DFT results

[r²SCAN] Sc3Ni7B2 (P63/mmc): permittivity at 633 nm (ε1) = -6.8, permittivity at 633 nm (ε2) = 22